PaN2 (space group P-3m1); DFT (PBEsol); formation enthalpy -1.44 eV/atom